{"formula": "MnP-type NiSi(001) slab", "sg": "Pnma", "case": "11.0 Å slab", "xc": "PBEsol", "surface energy [J/m2]": 2.1}
{"formula": "S3 Se2 Sn4 Te3", "sg": "Pm", "case": "Cl at the Se position (Cl_{Se}) (site 1 of 2), sublattice concentration 1/4", "xc": "PBE+D3", "substitution energy [eV]": -0.9}